First-principles data

Q: What does r2SCAN meta-GGA give for CdZnSr₃Ba (Amm2, orthorhombic)?
A: The mean distance from Sr to its 9 nearest neighbours is 3.772 Å.